DFT results

According to DFT-PBEsol, a slab model of the (110) surface of Ra (about 11 Å thick, with Mo for the outermost Ra) has a WF of 3.74 eV. At the SCAN level, the (0001) surface of MoSn2 [P6222] (7.4 Å film) shows a WF of 4.21 eV. At the DFT-PBEsol level, a slab model of the (110) surface of PtFe (about 8 Å thick, with Mn for the outermost Fe) shows a WF of 4.82 eV. According to DFT-PBE, a slab model of the (0001) surface of Ag (about 7 Å thick, with Au for the outermost Ag) has a WF of 5.02 eV. At the DFT-PBE level, the (11-20) surface of Sc4InGa [P-6m2] (7.4 Å film) shows a WF of 3.80 eV. At the vdW-DF-cx level, a (101) slab of MoNi [P4/mmm] (12.8 Å film) shows a WF of 4.72 eV. According to PBE+D3, substitutional nitrogen in a sheet of C (1 in 32) (remark: doubtful) has a WF of 3.39 eV. According to DFT-r2SCAN, a (001) slab of FeSi-type OsSi (9.6 Å film) has a WF of 4.93 eV. At the DFT-PBE level, a (110) slab of CsCl-type RuAl (10.6 Å film) shows a WF of 4.73 eV. According to DFT-PBEsol, a (110) slab of NiCuZn₂ [P4/mmm] (7.7 Å film) has a WF of 4.58 eV. According to DFT-PBEsol, a (100) slab of SrGa₄ [I4/mmm] (6.6 Å film) has a WF of 3.97 eV. According to DFT-PBE, a (001) slab of MoAl₁₂ [Im3̄] (3.8 Å film) has a WF of 4.19 eV. At the DFT-PBE level, a slab model of the (101) surface of BaMn₂P₂ (about 11 Å thick) shows a WF of 3.87 eV. Measurements on TaC (Fm-3m) find a work function of 3.7 eV (vacuum work function). According to DFT-PBEsol, the (11-20) surface of TaC [P63mc] (8.6 Å film) has a WF of 4.11 eV. According to DFT-HSE06, a neutral Zr vacancy in a sheet of ZrS2 (under -0.75% of biaxial strain in its plane, 36-atom cell) (remark: doubtful) has a WF of 6.68 eV. According to DFT-PBE, a nanosheet of TaWS₄ [C2/m] (2 layers) has a WF of 5.82 eV. According to DFT-PBEsol, a nanosheet of HfZrVSe₆ has a WF of 5.54 eV. At the DFT-PBEsol level, a (110) slab of PtAl [P4/mmm] (13.7 Å film) shows a WF of 5.01 eV. At the PBE+D3(BJ) level, the (11-20) surface of AgAl [R-3m] (10.2 Å film) shows a WF of 4.29 eV. According to DFT-PBE, a (100) slab of ZrMoTe₈ [P422] (12.9 Å film) has a WF of 4.73 eV. At the DFT-PBE level, a (100) slab of LaNiAlSb [Pmn2₁] (6.3 Å film) shows a WF of 3.72 eV. According to DFT-PBE, the (0001) surface of Sr3CrN3 [P63/m] (13.1 Å film) (remark: doubtful) has a WF of 2.53 eV. At the DFT-PBE level, a nanosheet of W₂S₃Se [Cm] (5 layers) (remark: doubtful) shows a WF of 5.49 eV. According to DFT-PBEsol, a (010) slab of PdNiSi₂ [Pmc2₁] (11.7 Å film) has a WF of 4.38 eV. According to DFT (LDA), a (010) slab of WMo [Cmmm] (6.7 Å film) has a WF of 5.01 eV. At the SCAN level, a sheet of ZrSnSe4 (remark: doubtful) shows a WF of 6.07 eV. According to PW91, a (100) slab of LaPt₂GeSi [P4/nmm] (6.5 Å film) has a WF of 3.99 eV. According to DFT (LDA), a (100) slab of Ni₂GeSi [P2₁] (4.6 Å film) has a WF of 4.74 eV. According to r2SCAN+rVV10, a sheet of HfSnS2Se2 [Pm] (1 layer) (remark: doubtful) has a WF of 6.22 eV. At the DFT-PBEsol level, a (112̄0) slab of TiWCN [P3m1] (7.2 Å film) shows a WF of 4.24 eV. At the DFT-PBE level, a (100) slab of FeB-type TiSi (9.8 Å film) shows a WF of 3.00 eV. According to DFT-PBEsol, a (010) slab of orthorhombic NiGe [Pnma] (3.4 Å film) has a WF of 4.89 eV.